DFT results

Task: estimate the r2SCAN+D3(BJ)-ATM result for the (110) facet of N₂ScY (I4₁/amd) (d_slab = 9.9 Å).
Answer: IP 3.2 eV